Computed values

Ti2Si2WC5 (space group P3m1) | PET-OMat-S (machine-learned potential) | energy of formation: 0.1 eV/atom
RbLiZnS2 (space group I-4m2) | PBEsol | energy of formation: -1.2 eV/atom